* NaBGeO4 [I-4]: HSEsol+SOC theoretical minimum direct energy gap 6.773 eV
* ScTlGeCl6, (11-20) slab, about 10 Å thick (on the ordered crystal's own axes), with Br for the outermost Cl: vdW-DF3-opt2 theoretical minimum direct energy gap 2.984 eV